compound & system & method & remark & result \\
\hline
gas-phase reaction GaH2(NHMe) → GaH2 + NHMe & - & a collision-limit estimate on CCSD(T)//PBE0-D3(BJ) & not checked against measurements & upper limit of log10 k∞ (k∞ in s⁻¹) at 200 °C -22.3; upper limit of log10 k∞ (k∞ in s⁻¹) at 300 °C -15.2; upper limit of log10 k∞ (k∞ in s⁻¹) at 400 °C -10.3 \\
gas-phase reaction [Cu(triaz)]2 → 2 Cu(triaz) & triaz: 1,3-diisopropyltriazenido & a collision-limit estimate on ωB97M(2)//PBE0-D3(BJ) & not checked against measurements; the functionals disagree widely & upper limit of log10 k∞ (k∞ in s⁻¹) at 200 °C -28.7; upper limit of log10 k∞ (k∞ in s⁻¹) at 300 °C -20.0; upper limit of log10 k∞ (k∞ in s⁻¹) at 400 °C -13.9 \\
gas-phase reaction CuCp(py) → CuCp + pyridine & py: pyridine & a collision-limit estimate on r²SCAN-D4//PBE0-D3(BJ) & not checked against measurements & upper limit of log10 k∞ (k∞ in s⁻¹) at 200 °C -4.4; upper limit of log10 k∞ (k∞ in s⁻¹) at 300 °C -0.7; upper limit of log10 k∞ (k∞ in s⁻¹) at 400 °C 1.9 \\
gas-phase reaction [La(NCO)3]2 → 2 La(NCO)3 & - & a collision-limit estimate on ωB97M(2)//PBE0-D3(BJ) & not checked against measurements; the dimer is a loose pair & upper limit of log10 k∞ (k∞ in s⁻¹) at 200 °C -11.5; upper limit of log10 k∞ (k∞ in s⁻¹) at 300 °C -6.0; upper limit of log10 k∞ (k∞ in s⁻¹) at 400 °C -2.1 \\
gas-phase reaction In(NHtBu)3 → In(NHtBu)2 + NHtBu & - & a collision-limit estimate on ωB97M(2)//PBE0-D3(BJ) & not checked against measurements & upper limit of log10 k∞ (k∞ in s⁻¹) at 200 °C -10.8; upper limit of log10 k∞ (k∞ in s⁻¹) at 300 °C -5.3; upper limit of log10 k∞ (k∞ in s⁻¹) at 400 °C -1.5 \\
the gas-phase reaction Y(NHtBu)3 → Y(NHtBu)2 + NHtBu & - & a collision-limit estimate on CCSD(T)//PBE0-D3(BJ) & not checked against measurements & upper limit of log10 k∞ (k∞ in s⁻¹) at 200 °C -21.9; upper limit of log10 k∞ (k∞ in s⁻¹) at 300 °C -14.3; upper limit of log10 k∞ (k∞ in s⁻¹) at 400 °C -9.0 \\
gas-phase reaction [AlH2(NEtMe)]2 → 2 AlH2(NEtMe) & - & a collision-limit estimate on ωB97M-V//PBE0-D3(BJ) & not checked against measurements & upper limit of log10 k∞ (k∞ in s⁻¹) at 200 °C -4.8; upper limit of log10 k∞ (k∞ in s⁻¹) at 300 °C -0.3; upper limit of log10 k∞ (k∞ in s⁻¹) at 400 °C 2.8 \\
gas-phase reaction Sc(SiMe3)3 → Sc(SiMe3)2 + SiMe3 & - & a collision-limit estimate on r²SCAN-D4//PBE0-D3(BJ) & not checked against measurements & upper limit of log10 k∞ (k∞ in s⁻¹) at 200 °C -1.9; upper limit of log10 k∞ (k∞ in s⁻¹) at 300 °C 1.9; upper limit of log10 k∞ (k∞ in s⁻¹) at 400 °C 4.6 \\
gas-phase reaction PbBr3 → PbBr2 + Br & - & a collision-limit estimate on ωB97M-V//PBE0-D3(BJ) & not checked against measurements & upper limit of log10 k∞ (k∞ in s⁻¹) at 200 °C 8.3; upper limit of log10 k∞ (k∞ in s⁻¹) at 300 °C 9.7; upper limit of log10 k∞ (k∞ in s⁻¹) at 400 °C 10.7 \\
gas-phase reaction W(CO)5(N2) → W(CO)4(N2) + CO & - & a collision-limit estimate on r²SCAN-D4//PBE0-D3(BJ) & not checked against measurements & upper limit of log10 k∞ (k∞ in s⁻¹) at 200 °C -2.9; upper limit of log10 k∞ (k∞ in s⁻¹) at 300 °C 0.8; upper limit of log10 k∞ (k∞ in s⁻¹) at 400 °C 3.5 \\
gas-phase reaction BH2(iPr) → BH2 + iPr & - & a collision-limit estimate on CCSD(T)//PBE0-D3(BJ) & not checked against measurements & upper limit of log10 k∞ (k∞ in s⁻¹) at 200 °C -26.0; upper limit of log10 k∞ (k∞ in s⁻¹) at 300 °C -18.2; upper limit of log10 k∞ (k∞ in s⁻¹) at 400 °C -12.7 \\
the gas-phase reaction Co(hfac)3 → Co(hfac)2 + hfac & hfac: hexafluoroacetylacetonato & a collision-limit estimate on ωB97M-V//PBE0-D3(BJ) & not checked against measurements; the functionals disagree widely & upper limit of log10 k∞ (k∞ in s⁻¹) at 200 °C 2.5; upper limit of log10 k∞ (k∞ in s⁻¹) at 300 °C 6.2; upper limit of log10 k∞ (k∞ in s⁻¹) at 400 °C 8.8 \\
gas-phase reaction Mo(OtBu)6 → Mo(OtBu)5 + OtBu & - & a collision-limit estimate on PBE0-D3(BJ) & not checked against measurements & upper limit of log10 k∞ (k∞ in s⁻¹) at 200 °C 0.6; upper limit of log10 k∞ (k∞ in s⁻¹) at 300 °C 4.2; upper limit of log10 k∞ (k∞ in s⁻¹) at 400 °C 6.7 \\
gas-phase reaction InF3 → InF2 + F & - & a collision-limit estimate on PBE0-D3(BJ) & not checked against measurements & upper limit of log10 k∞ (k∞ in s⁻¹) at 200 °C -27.8; upper limit of log10 k∞ (k∞ in s⁻¹) at 300 °C -19.9; upper limit of log10 k∞ (k∞ in s⁻¹) at 400 °C -14.4 \\
the gas-phase reaction Bi(vinyl)3 → Bi(vinyl)2 + vinyl & - & a collision-limit estimate on ωB97M(2)//PBE0-D3(BJ) & not checked against measurements & upper limit of log10 k∞ (k∞ in s⁻¹) at 200 °C -7.1; upper limit of log10 k∞ (k∞ in s⁻¹) at 300 °C -2.5; upper limit of log10 k∞ (k∞ in s⁻¹) at 400 °C 0.7 \\
gas-phase reaction [AlMe2(OH)]2 → 2 AlMe2(OH) & - & a collision-limit estimate on ωB97M(2)//PBE0-D3(BJ) & not checked against measurements & upper limit of log10 k∞ (k∞ in s⁻¹) at 200 °C -4.4; upper limit of log10 k∞ (k∞ in s⁻¹) at 300 °C -0.1; upper limit of log10 k∞ (k∞ in s⁻¹) at 400 °C 2.9 \\
gas-phase reaction Li(iPr-fmd) → Li + iPr-fmd & iPr-fmd: N,N'-diisopropylformamidinato & a collision-limit estimate on r²SCAN-D4//PBE0-D3(BJ) & not checked against measurements & upper limit of log10 k∞ (k∞ in s⁻¹) at 200 °C -22.4; upper limit of log10 k∞ (k∞ in s⁻¹) at 300 °C -15.5; upper limit of log10 k∞ (k∞ in s⁻¹) at 400 °C -10.6 \\
the gas-phase reaction InEt2(hmds) → InEt2 + hmds & hmds: bis(trimethylsilyl)amido & a collision-limit estimate on CCSD(T)//PBE0-D3(BJ) & not checked against measurements & upper limit of log10 k∞ (k∞ in s⁻¹) at 200 °C -18.9; upper limit of log10 k∞ (k∞ in s⁻¹) at 300 °C -11.8; upper limit of log10 k∞ (k∞ in s⁻¹) at 400 °C -6.9 \\
gas-phase reaction Ti(CF3)(NMe2)3 → Ti(NMe2)3 + CF3 & - & a collision-limit estimate on PBE0-D3(BJ) & not checked against measurements & upper limit of log10 k∞ (k∞ in s⁻¹) at 200 °C -11.8; upper limit of log10 k∞ (k∞ in s⁻¹) at 300 °C -6.4; upper limit of log10 k∞ (k∞ in s⁻¹) at 400 °C -2.6 \\
gas-phase reaction Hf(CF3)(NMe2)3 → Hf(NMe2)3 + CF3 & - & a collision-limit estimate on CCSD(T)//PBE0-D3(BJ) & not checked against measurements & upper limit of log10 k∞ (k∞ in s⁻¹) at 200 °C -20.4; upper limit of log10 k∞ (k∞ in s⁻¹) at 300 °C -13.4; upper limit of log10 k∞ (k∞ in s⁻¹) at 400 °C -8.6 \\
gas-phase reaction As(SMe)3 → As(SMe)2 + SMe & - & a collision-limit estimate on ωB97M-V//PBE0-D3(BJ) & not checked against measurements & upper limit of log10 k∞ (k∞ in s⁻¹) at 200 °C -6.9; upper limit of log10 k∞ (k∞ in s⁻¹) at 300 °C -2.4; upper limit of log10 k∞ (k∞ in s⁻¹) at 400 °C 0.8 \\
gas-phase reaction Ni(CO)3(thf) → Ni(CO)3 + THF & thf: tetrahydrofuran & a collision-limit estimate on r²SCAN-D4//PBE0-D3(BJ) & not checked against measurements & upper limit of log10 k∞ (k∞ in s⁻¹) at 200 °C 11.9; upper limit of log10 k∞ (k∞ in s⁻¹) at 300 °C 13.0 \\
gas-phase reaction [InCl2(NEt2)]2 → 2 InCl2(NEt2) & - & a collision-limit estimate on CCSD(T)//PBE0-D3(BJ) & not checked against measurements & upper limit of log10 k∞ (k∞ in s⁻¹) at 200 °C -6.9; upper limit of log10 k∞ (k∞ in s⁻¹) at 300 °C -1.9; upper limit of log10 k∞ (k∞ in s⁻¹) at 400 °C 1.6 \\
gas-phase reaction NiCl2(OMe2) → NiCl2 + Me2O & - & a collision-limit estimate on ωB97M-V//PBE0-D3(BJ) & not checked against measurements & upper limit of log10 k∞ (k∞ in s⁻¹) at 200 °C 6.8; upper limit of log10 k∞ (k∞ in s⁻¹) at 300 °C 8.5; upper limit of log10 k∞ (k∞ in s⁻¹) at 400 °C 9.7 \\
gas-phase reaction Hf(NMe2)3(OtBu) → Hf(NMe2)3 + OtBu & - & a collision-limit estimate on CCSD(T)//PBE0-D3(BJ) & not checked against measurements & upper limit of log10 k∞ (k∞ in s⁻¹) at 200 °C -39.4; upper limit of log10 k∞ (k∞ in s⁻¹) at 300 °C -29.1; upper limit of log10 k∞ (k∞ in s⁻¹) at 400 °C -21.9 \\
gas-phase reaction [Sn(OH)2]2 → 2 Sn(OH)2 & - & a collision-limit estimate on PBE0-D3(BJ) & not checked against measurements & upper limit of log10 k∞ (k∞ in s⁻¹) at 200 °C 2.4; upper limit of log10 k∞ (k∞ in s⁻¹) at 300 °C 5.2; upper limit of log10 k∞ (k∞ in s⁻¹) at 400 °C 7.1 \\
gas-phase reaction Hf(GeH3)(NMe2)3 → Hf(NMe2)3 + GeH3 & - & a collision-limit estimate on ωB97M-V//PBE0-D3(BJ) & not checked against measurements & upper limit of log10 k∞ (k∞ in s⁻¹) at 200 °C -14.8; upper limit of log10 k∞ (k∞ in s⁻¹) at 300 °C -9.0; upper limit of log10 k∞ (k∞ in s⁻¹) at 400 °C -4.9 \\
gas-phase reaction WF5Br → WF5 + Br & - & a collision-limit estimate on PBE0-D3(BJ) & not checked against measurements & upper limit of log10 k∞ (k∞ in s⁻¹) at 200 °C -9.9; upper limit of log10 k∞ (k∞ in s⁻¹) at 300 °C -5.1; upper limit of log10 k∞ (k∞ in s⁻¹) at 400 °C -1.8 \\
the gas-phase reaction Cr(PF3)4 → Cr(PF3)3 + PF3 & - & a collision-limit estimate on r²SCAN-D4//PBE0-D3(BJ) & not checked against measurements; a ground state's spin is unsure & upper limit of log10 k∞ (k∞ in s⁻¹) at 200 °C 3.9; upper limit of log10 k∞ (k∞ in s⁻¹) at 300 °C 7.0; upper limit of log10 k∞ (k∞ in s⁻¹) at 400 °C 9.2 \\
gas-phase reaction HfCl4(NH2Me) → HfCl4 + MeNH2 & - & a collision-limit estimate on PBE0-D3(BJ) & not checked against measurements & upper limit of log10 k∞ (k∞ in s⁻¹) at 200 °C 6.2; upper limit of log10 k∞ (k∞ in s⁻¹) at 300 °C 8.2; upper limit of log10 k∞ (k∞ in s⁻¹) at 400 °C 9.6 \\
gas-phase reaction SiCl3(NHMe) → SiCl3 + NHMe & - & a collision-limit estimate on r²SCAN-D4//PBE0-D3(BJ) & not checked against measurements & upper limit of log10 k∞ (k∞ in s⁻¹) at 200 °C -25.0; upper limit of log10 k∞ (k∞ in s⁻¹) at 300 °C -17.3; upper limit of log10 k∞ (k∞ in s⁻¹) at 400 °C -11.9 \\
gas-phase reaction [Y(tBu)3]2 → 2 Y(tBu)3 & - & a collision-limit estimate on ωB97M(2)//PBE0-D3(BJ) & not checked against measurements & upper limit of log10 k∞ (k∞ in s⁻¹) at 200 °C 0.4; upper limit of log10 k∞ (k∞ in s⁻¹) at 300 °C 4.0; upper limit of log10 k∞ (k∞ in s⁻¹) at 400 °C 6.6 \\